Calculated properties

BaSrCu3O5 in Amm2, -2% biaxial strain in the (001) plane; MACE-MPA-0 (machine-learned potential); energy difference ΔE with respect to the unstrained lattice 5.592 meV per atom; average in-plane stress (tensile positive) -3.159 GPa
Ti2WB2 in P4/mbm; DFT-PBEsol; average DOS within approximately ±0.2 eV of the Fermi level 0.453 states/eV per atom; Voigt–Reuss–Hill shear modulus 177.0 GPa; E_VRH 427.8 GPa; elastic modulus C11 504.1 GPa; elastic modulus C12 130.3 GPa; elastic modulus C13 131.3 GPa
CoNi₃Si₆V₂ in No. 42; PET-OMat-S (machine-learned potential); S-wave velocity of the polycrystalline material 3.708 km/s; elastic Debye temperature θD 519.6 K
As₃Bi₂Ga₃In₂ in No. 160; TPSS; average DOS within approximately ±0.2 eV of the Fermi level 0.119 states/eV per atom